Simulation summary

Y₂Pt₅Ga₄ [Fmmm]
functional: r2SCAN
volume: 18 Å3/atom

Ca₂IrCu₂ [C2/c]
functional: r2SCAN
volume: 19 Å3/atom

RbAgCdBr₄ [P2₁/m]
functional: r2SCAN+rVV10 shifted to the HSE06 gap
n (E ∥ b, λ = 589 nm): 1.89
n at 589 nm along the indicatrix axis 3° from the crystallographic c axis: 1.90
n (λ = 589 nm, E nearly ⊥ bc): 1.94

K₃Sr₂UTe₆ [C2/m]
functional: r2SCAN+rVV10
E_above_hull: 0.0 meV per atom
cohesive energy: 3.77 eV atom⁻¹
theoretical density: 4.74 g/cm³
energy of formation including the spin-orbit interaction: -1.471 eV atom⁻¹